{"compound": "indium diffusion along the Σ5 (310)[001] symmetric tilt grain boundary in fcc copper", "method": "RPBE", "remark": "the same calculation in r2SCAN missed its lab check", "In–V pair migration energy along [001] (Cu sites) [eV]": 1.26, "In–V pair migration energy along [1-30] (Cu sites) [eV]": 1.28, "barrier to indium migration by an interstitial or interstitialcy mechanism along [001] [eV]": 1.13, "barrier to indium migration by an interstitial or interstitialcy mechanism along [1-30] [eV]": 1.23}
{"compound": "clean Si(100)-p(2×2) surface with asymmetric dimers", "system": "Al atom (bonded to 3 Cl, and to Si of the surface) of intact adsorbed AlCl3, surface coverage 0.85 nm⁻²", "method": "HSE06 ΔSCF on r2SCAN+rVV10 geometries", "remark": "its lab check passed, but had no case like this; its calibration, in a metal, may not carry over", "BE(Al 2p3/2) relative to E_vac of the surface prior to adsorption (single-line experimental calibration) [eV]": 79.96}